r2SCAN run on monoclinic hafnia (P21/c, #14), (Sn_Hf–W_Hf) defect complex, most favourable atomic arrangement for each defect charge (remark: the supercell may bias an open shell's anisotropy; not checked against measurements) finished: minimum principal component of the elastic dipole tensor for q = 0 (positive = expansive) = -5.6 eV, intermediate eigenvalue of the elastic dipole tensor in charge state 0 (positive for lattice expansion) = -2.6 eV, elastic dipole tensor, max. principal value (q = 0, > 0 for expansion) = -1.6 eV
DD-r2SCAN run on ordered Hf0.5Zr0.5O2 (Pc, #7), (La_Hf–Mg_Hf) defect complex, ordered alloy, lowest-energy configuration for each charge state (remark: the pair may not be bound; not checked against measurements) finished: lowest principal value of the elastic dipole tensor for q = -3, EF = E_VBM (positive = expansive) = 13.4 eV, P2 (principal elastic dipole components ordered P1 ≤ P2 ≤ P3, positive = expansive), q = -3, EF = E_VBM = 25.2 eV, largest elastic dipole eigenvalue at charge -3, Fermi energy at the valence-band maximum (positive if the lattice expands) = 32.5 eV
DD-r2SCAN run on alpha-aluminum oxide, (C_Al–La_Al) defect complex, most favourable atomic arrangement for each defect charge (remark: the supercell may bias an open shell's anisotropy; not checked against measurements) finished: lowest principal value of the elastic dipole tensor for q = +2, EF = E_VBM (positive = expansive) = 19.1 eV, P2 (principal elastic dipole components ordered P1 ≤ P2 ≤ P3, positive = expansive), q = +2, EF = E_VBM = 30.7 eV, largest elastic dipole eigenvalue at charge +2, Fermi energy at the valence-band maximum (positive if the lattice expands) = 47.4 eV
DD-r2SCAN run on wurtzite GaN (P63mc), Ca on Ga's site next to Mn on Ga's site, in its lowest form at each charge (remark: not checked against measurements) finished: lowest principal value of the elastic dipole tensor for q = +1, EF = E_VBM (positive = expansive) = 7.7 eV, P2 (principal elastic dipole components ordered P1 ≤ P2 ≤ P3, positive = expansive), q = +1, EF = E_VBM = 13.3 eV, largest elastic dipole eigenvalue at charge +1, Fermi energy at the valence-band maximum (positive if the lattice expands) = 15.6 eV
HSE06 run on rutile germania (P42/mnm, #136), (Nb_Ge–V_Ge) defect complex, in the most stable geometry along its diffusion pathway (remark: a rival form or path lies close; not checked against measurements) finished: lowest principal value of the elastic dipole tensor for q = -3, EF = E_VBM (positive = expansive) = 12.4 eV, P2 (principal elastic dipole components ordered P1 ≤ P2 ≤ P3, positive = expansive), q = -3, EF = E_VBM = 23.7 eV, largest elastic dipole eigenvalue at charge -3, Fermi energy at the valence-band maximum (positive if the lattice expands) = 26.3 eV
PBEsol run on tantalum metal (Im-3m, #229), (Zn_Ta–V_Ta) defect complex, in the most stable geometry along its diffusion pathway (remark: a rival form or path lies close; this method missed its lab check) finished: lowest principal elastic dipole moment (positive sign: defect expands the lattice) = -15.5 eV, median of the three elastic dipole tensor eigenvalues (positive when the crystal tends to expand) = -15.5 eV, largest eigenvalue of the defect force-dipole tensor (positive when the defect expands the lattice) = -14.1 eV
DD-r2SCAN run on silicon, (In_Si–Te_Si) defect complex, most favourable atomic arrangement for each defect charge finished: minimum principal component of the elastic dipole tensor for q = 0 (positive = expansive) = 9.6 eV, intermediate eigenvalue of the elastic dipole tensor in charge state 0 (positive for lattice expansion) = 16.2 eV, elastic dipole tensor, max. principal value (q = 0, > 0 for expansion) = 16.2 eV
DD-r2SCAN run on cubic yttria (Ia-3, #206), (Al_Y–O_i) defect complex, most favourable atomic arrangement for each defect charge (remark: not checked against measurements) finished: lowest principal value of the elastic dipole tensor for q = -2, EF = E_VBM (positive = expansive) = 0.0 eV, P2 (principal elastic dipole components ordered P1 ≤ P2 ≤ P3, positive = expansive), q = -2, EF = E_VBM = 2.2 eV, largest elastic dipole eigenvalue at charge -2, Fermi energy at the valence-band maximum (positive if the lattice expands) = 15.9 eV